{"compound": "CO/CoAl(110) adsorption system (Al/Co-terminated, 13.2 Al/nm² preadsorbed)", "system": "A = 0.91 nm²", "method": "rev-vdW-DF2", "shortest adsorbate-to-substrate C–Al bond distance [Å]": 2.00, "shortest adsorbate-to-substrate O–Al bond distance [Å]": 1.94, "C-O bond length of the adsorbed species [Å]": 1.45}
{"compound": "CH3/IrAl(110) adsorption system (Al/Ir-terminated, 9.8 Al/nm² preadsorbed)", "system": "A = 1.02 nm²", "method": "rev-vdW-DF2", "remark": "the search may have missed a lower arrangement of the layer", "shortest adsorbate-to-substrate C–Al bond distance [Å]": 1.97, "C-H bond length of the adsorbed species [Å]": 1.10}
{"compound": "CH3C/D0_23-ZrAl3(110) (Al-terminated)", "method": "rev-vdW-DF2", "shortest adsorbate-to-substrate C–Al bond distance [Å]": 1.92, "shortest adsorbate-to-substrate C–Zr bond distance [Å]": 2.52, "r(C–C) within the adsorbate [Å]": 1.54, "C-H bond length of the adsorbed species [Å]": 1.10}
{"compound": "CH3CCHCCH2 adsorbed on Al/Cu-terminated η2-CuAl(001) (axes b < c < a)", "method": "rev-vdW-DF2", "shortest adsorbate-to-substrate C–Al bond distance [Å]": 1.99, "length of the longest C-C bond within the adsorbed species [Å]": 1.50}